HSE06 ΔSCF on HSE06+D3(BJ) geometries gives a Mo atom (bonded to 6 S at 2.39 Å; 3.1 Å into the monolayer MoS2 from the interface) in a stack of h-BN on monolayer MoS2 (remark: atoms' shifts narrowly missed their lab check; one small model of the interface) a core-level Mo 3d binding-energy shift (relative to the mean line inside the monolayer MoS2) of 0.00 eV.

r²SCAN ΔSCF gives Ti incorporated on the Mo sublattice (TiMo) in molybdenite (MoS2) (#194) (2H polytype, at the measured lattice, charge -2, atom: Mo with 6 S at 2.39 to 2.41 Å, 3.2 Å from the defect) (remark: such values missed their lab check, which had only other elements) a change in molybdenum 3d binding energy from its perfect-crystal value of -0.98 eV, an initial-state component of the molybdenum 3d XPS chemical shift, referenced to the defect-free host of -0.96 eV and a screening contribution to the Mo 3d binding-energy shift with respect to the pristine crystal of -0.02 eV.

r²SCAN ΔSCF on HSE06+D3(BJ) geometries gives a Mo atom (bonded to 6 S at 2.39 to 2.40 Å; 3.1 Å into the monolayer MoS2 from the interface) in a stack of a-HfO2 on monolayer MoS2 (remark: atoms' shifts narrowly missed their lab check; one small model of the interface) a core-level Mo 3d binding-energy shift (relative to the mean line inside the monolayer MoS2) of 0.00 eV.

PBEsol ΔSCF on r²SCAN geometries gives a Mo atom (bonded to 1 O at 2.31 Å, 10 Mo at 2.56 to 3.30 Å and 1 Si at 2.80 Å; 3.9 Å from the defect's centre; 0.3 Å outside the electrode's outer plane) at Cl on O's site (2.0 Å into the amorphous SiO2 from the electrode's outer plane) in a stack of amorphous SiO2 film with Mo(110) top and bottom electrodes and 1.8 × 10¹⁴ cm⁻² of extra oxygen (remark: atoms' shifts narrowly missed their lab check; one small model of the interface; the stack has a lower, rebuilt form; includes a wider rearrangement of the stack; atoms move off their sites) a Mo 3d chemical shift relative to the same atom in the absence of the defect of 0.14 eV, a Mo 3d binding-energy shift excluding final-state screening, vs. the same atom with no defect of 0.12 eV and a contribution of final-state screening to the molybdenum 3d XPS shift compared with the same atom without the defect of 0.02 eV.

PBEsol ΔSCF on r²SCAN geometries predicts that Mo on Si's site in 4H-SiC (P63mc) (4H polytype, charge +2, on the Si site with 4 C at 1.89 to 1.90 Å, atom: Mo with 4 C at 1.94 to 1.96 Å, part of the defect) (remark: such values missed their lab check, which had only other elements; less sure, as charge may have moved towards the hole) has a Mo 3d core-level binding energy shift relative to interstitial Mo in charge state 0 of 3.86 eV.

r²SCAN ΔSCF predicts that a Mo atom (bonded to 1 O at 2.14 Å, 8 Mo at 2.64 to 3.17 Å and 1 Nb at 3.13 Å; bonded to the added Nb; in the electrode's outer plane) at Nb on Al's site (2.1 Å into the amorphous Al2O3 from the electrode's outer plane) in a stack of amorphous Al2O3 film with Mo(110) top and bottom electrodes and 6.2 × 10¹⁴ cm⁻² of extra oxygen (remark: atoms' shifts narrowly missed their lab check; one small model of the interface; the stack has a lower, rebuilt form) has a Mo 3d chemical shift relative to the same atom in the absence of the defect of -0.12 eV.